Within r²SCAN-L, tetragonal Zr₂Ti₂IrCu in P4/mmm is found to have a theoretical band gap of 0.0 eV. trigonal TiVS₂Se₂ in P3̄m1 was studied in HSE06, where its theoretical band gap equals 0.0 eV. trigonal Ta₂Sn₃S₆Se₄ in P3m1 (external pressure of 0.5 GPa) was studied in HSE06, where its theoretical band gap equals 0.0 eV. Within MS-B86bl, Hf2TaNbCr8 in P-4m2 is found to have a theoretical band gap of 0.0 eV. monoclinic Ta₂O₅ in C2/m (-0.75% (010) biaxial strain) was studied in DD-RSH-CAM, where its theoretical band gap equals 6.2 eV. Experiment gives unstrained Ta2O5 (phase not stated) a band gap of 3.9 eV. rhombohedral NaLiGeTeO₆ in R3 (+2% equibiaxial strain in (0001), other strain components zero) was studied in HSE06, where its theoretical band gap equals 4.7 eV. Within HSE06, orthorhombic CsAgPdSe₂ in Imm2 is found to have a theoretical band gap of 0.7 eV. Within rVV10, rhombohedral ReF₆ in R3̄ is found to have a theoretical band gap of 0.0 eV. Within LDA (VWN), rhombohedral MgTi₃Pt₄ in R3̄m is found to have a theoretical band gap of 0.0 eV. tetragonal WCrO₆ in P4/nmm was studied in PBEsol, where its theoretical band gap equals 0.0 eV. Within HSE06+D3(BJ), α-SeO₂ (strained +2.25% in shear between [110] and [001]) is found to have a theoretical band gap of 5.0 eV. Within r2SCAN, monoclinic ZrV₂Te₄ in C2/m (remark: not the ground state) is found to have a theoretical band gap of 0.0 eV. InGa6P4Sb3 in Cm (+1.5% uniaxial strain along [010]) was studied in HSE06, where its theoretical band gap equals 0.8 eV. Within HSE06, Cs3TcO4 in I-42m is found to have a theoretical band gap of 2.2 eV. hexagonal ordered SnSe₁.₅Te₀.₅ in P6̄m2 was studied in HSE06, where its theoretical band gap equals 0.0 eV. As3AuO6 in C2/m (at 2 GPa) was studied in HSE06, where its theoretical band gap equals 1.2 eV. Within DD-r²SCANH, O1-NiO2 in P-3m1 (+1.5% uniaxial strain along [0001]) is found to have a theoretical band gap of 2.5 eV. tetragonal Co₃Cu₂Pd₂Ni in P4̄m2 was studied in PBEsol+SOC, where its theoretical band gap equals 0.0 eV. Within HSE03, tetragonal RuFeCoGa in P4/nmm is found to have a theoretical band gap of 0.0 eV. Within HSE03, monoclinic In₂B₂PAs₃ in Cm (-1.5% (010) biaxial strain) is found to have a theoretical band gap of 0.3 eV. hexagonal Ti₂Sb in P6₃/mmc was studied in HSE03, where its theoretical band gap equals 0.0 eV. Within r2SCAN, orthorhombic Sr₃LiPd₃ in Cmcm (strained +5.4% in shear between [010] and [100]) is found to have a theoretical band gap of 0.0 eV. Within HSE06+D3(BJ), triclinic C₁₆H₁₀ZnN₄O₂ in P1̄ (external pressure of 3 GPa) is found to have a theoretical band gap of 3.2 eV. Within GW (G₀W₀@r²SCAN), monoclinic Mg₂Cd₄Se₂S₃Te in Cm (strained +3.6% in shear between [100] and [010]) is found to have a theoretical band gap of 2.2 eV.